LDA on r2SCAN+rVV10 geometries predicts that a substrate-free HfO2 film 8 cation layers thick, cut parallel to the (112) plane of the tetragonal P42/nmc crystal (indexed on a 3.6 × 3.6 × 5.2 Å cell, with 1 HF taken up on each face per 36 Å² cell) (remark: not checked against measurements; it may have no barrier to the lower form; only metastable) has a surface formation energy (mean of both faces, relative to the crystal and free HF at 0 K) of 0.58 J/m², a ΔE vs. bulk m-phase (P21/c) and free HF at 0 K of 278.3 meV per cation and a ΔE_ads per HF vs. the bare slab (exothermic if negative) of -3.031 eV.

r2SCAN on r2SCAN+rVV10 geometries predicts that a free-standing (010) film of 6 cation layers cut from antipolar orthorhombic (Pbca) ZrO2 (indexed on a 10.1 × 5.3 × 5.1 Å cell, with 5 H2O taken up on each face per 51 Å² cell) (remark: the same calculation in r2SCAN+rVV10 missed its lab check) has a surface formation energy (mean of both faces, relative to the crystal and free H2O at 0 K) of -0.28 J/m² and a ΔE_ads per H2O vs. the bare slab (exothermic if negative) of -1.278 eV.